With r2SCAN, we obtain for Ni2Sb (space group P4/nmm) a formation energy from the elements of -0.1 eV per atom.
With r2SCAN, we obtain for InLi3N2 (space group Ibam, no. 72) a cell volume per atom of 11 Å^3/atom.
With HSE06, we obtain for Na23S31Sb7 (space group C2, no. 5) a calculated electronic band gap of 2.1 eV.
With r2SCAN, we obtain for Pt2Ta(210) surface (space group Pnma, no. 62) a surface energy γ of 2.3 J/m².
Calculations on the (100) surface of Sr3P2O (space group P4/mbm) with r²SCAN+rVV10 yield a surface energy γ of 0.9 J/m².
Calculations on Ca2P2O7·H2O (space group P21/c) with r2SCAN yield a formation energy from the elements of -2.6 eV per atom. Measurements on CaHPO4 (P-1) find a formation enthalpy of -1814.4 kJ/mol (single crystal, 298 K).
Calculations on AlGaGeO5 (space group P21/c, no. 14) with r2SCAN yield a shear modulus G of 132 GPa and an E-modulus of 334 GPa.
Calculations on As3OZr5(10-12) surface (space group P63/mcm, no. 193) with PBEsol yield an electron work function of 3.5 eV.
With r2SCAN, we obtain for AgTa3V2O13 (space group R-3c) a ρ of 6.78 g/cm3, an E_hull (compound itself excluded from the hull) of 67 meV per atom and a cohesive energy of the solid of 6.46 eV per atom.
Calculations on Mn2ScNbO6 (space group R3) with r²SCAN+U yield a bulk modulus K of 173 GPa.
Calculations on Ba4GeO3(101) surface (space group P21/m, no. 11) with RPBE (remark: on (101), N next to Ba, H to O) yield a final-state energy EFS for NH3 dissociation (adjacent fragments, RPBE) of -0.36 eV.
Calculations on As2Cd2Se3Sr4 (space group P-3m1, no. 164) with HSE06 yield a calculated smallest valence-to-conduction band separation at the same k-point of 1.63 eV.
With PBEsol, we obtain for As7Cu4NO32Sr8 (space group Pm, no. 6) a bulk modulus K of 62 GPa.
Calculations on Ga3Ni4Si (space group R3, no. 146) with RPA on RPBE's orbitals, for r²SCAN's lowest face yield an E_surf (RPA) of 1.72 J/m².
Calculations on AlF32GeLiMgZn12 (space group P1, no. 1) with r²SCAN+rVV10 yield a formation energy from the elements of -2.8 eV per atom.
With OFR2, we obtain for Pd9Pt2Ge2Te4 (space group Fmm2) a formation energy from the elements of -0.2 eV per atom.
Calculations on Na4Si18W11 (space group P4/nmm, no. 129) with r²SCAN+rVV10 yield a cell volume per atom of 16 Å^3/atom.
Calculations on CdO2Zn(320) surface (space group Pna21, no. 33) with r2SCAN yield a surface energy γ of 1.0 J/m².
Calculations on N4SnZr2(210) surface (space group Fd-3m, no. 227) with r²SCAN+rVV10 yield a surface energy γ of 1.9 J/m².
With r2SCAN, we obtain for CoSe2 (cobalt diselenide) (space group Pbcn, no. 60) a ρ of 6.92 g/cm3, an E_hull (compound itself excluded from the hull) of 59 meV per atom, a cohesive energy of the solid of 3.54 eV per atom and a total DOS at the Fermi energy of 0.31 per eV per atom. Measurements on CoSe2 (Pa-3) find a density of 7.1618 g/cm³ (300 K).
With r²SCAN+U, we obtain for a (011)-oriented surface of CuCrO4 (cupric chromate) (space group Cmcm, no. 63) a surface energy γ of 0.6 J/m².
Calculations on F6GaTa (space group Ia-3, no. 206) with r2SCAN yield a ρ of 4.68 g/cm3, an E_hull (compound itself excluded from the hull) of 27 meV per atom and a cohesive energy of the solid of 5.07 eV per atom.
With r2SCAN, we obtain for Al4F15Pd (space group P-1, no. 2) a ρ of 3.77 g/cm3, an E_hull (compound itself excluded from the hull) of 37 meV per atom and a cohesive energy of the solid of 4.94 eV per atom.
Calculations on alpha-NaFeO2-type SrHfN2 (space group R-3m) with HSE06 yield a cell volume per atom of 14 Å^3/atom.